Calculated properties

Be2Co(BO3)2 [R-3] by r2SCAN+U+rVV10 (remark: the magnetic order is undecided) -> maximum local moment m_max 2.65 μ_B, magnetisation μ0M 0.35 T, ferromagnetic stabilization energy relative to the lowest competing magnetic order 0.0 meV per magnetic atom
CuInTc2O6 [#146] by r2SCAN+U -> B0 200 GPa
AcCo2Ni3 [#51] by DFT-r2SCAN -> ΔHf -0.01 eV per atom
VRhGa2 [P4/mmm] by DFT-r2SCAN -> volume per atom 14.2 Å^3/atom
VCrGe2 [#99] by DFT-r2SCAN -> ΔHf 0.01 eV per atom
LiFeV2O7 [#9] by r2SCAN+U -> ΔHf -2.23 eV per atom
In2MoO3 [P3] by DFT-r2SCAN -> volume per atom 16.6 Å^3/atom
NbWO4 [#4] by DFT-HSE06 -> computed direct gap Eg^dir 1.01 eV
SrB2O3F2 [P321] by DFT-HSE06 -> net spin moment 0.00 μ_B/atom
Sc2S5 [#5] by r2SCAN+rVV10 -> ΔHf -1.53 eV per atom
Al2SiO5 [#12], (001)-oriented surface by DFT-r2SCAN -> IP 7.75 eV
La2Yb2Te5 [Pnma] by r2SCAN+rVV10 -> volume per atom 32.5 Å^3/atom
Sr2TiReO6 [#124] by DFT-r2SCAN -> maximum local moment m_max 1.06 μ_B, magnetisation μ0M 0.00 T, ferromagnetic stabilization energy relative to the lowest competing magnetic order -362.3 meV per magnetic atom
BaCuFeO3 [#13] by r2SCAN+U -> ΔHf -1.80 eV per atom
SiB2O5 [R32] by r2SCAN+rVV10 -> shear modulus 18 GPa, Young's modulus 43 GPa
Co4Sn [R-3m], double counting: fixed, bands: r2scan, kelvin: 600 by r2SCAN+DMFT at 600 K with a fixed double counting, paramagnetic -> paramagnetic DMFT band gap 0.0 eV